First-principles data

[r2SCAN+U] LiMoO2 in C2/m: magnetic moment = 0.0 μB/atom
[r2SCAN meta-GGA] Li3SiBO5 in Pna2_1, #33: energy above competing phases = 31 meV/atom